Simulation summary

[HSE06] V_As near the In0.5Ga0.5As/InP(001) interface, with the In0.5Ga0.5As pseudomorphic, 6.6 Å into the In0.5Ga0.5As from interface 1, at a site bonded to 2 Ga + 2 In (remark: one site in one model; this method missed its lab check): isotropic hyperfine coupling constant A_iso of the 69Ga nucleus with the most spin density, charge state 0 = 1967.0 MHz
[HSE06] V_O–2H complex near the Al2O3/Al0.25Ga0.75N(0001) interface, 0.8 Å into the amorphous Al2O3 from interface 1, the Ga face, (0001), of Al0.25Ga0.75N against Al2O3 (remark: one site in one model; the passivant doesn't stay bonded at the defect; this method missed its lab check): isotropic hyperfine coupling constant A_iso of the 69Ga nucleus with the most spin density, charge state +1 = 1526.6 MHz
[HSE06] near-interface arsenic vacancy in the HfO2/Ga-terminated GaAs(001) stack, 4.7 Å into the GaAs from interface 1, the upper cation-terminated (001) face of GaAs against HfO2, at a site bonded to 4 Ga (remark: one site in one model; this method missed its lab check): isotropic hyperfine coupling constant A_iso of the 69Ga nucleus with the most spin density, charge state 0 = 1878.7 MHz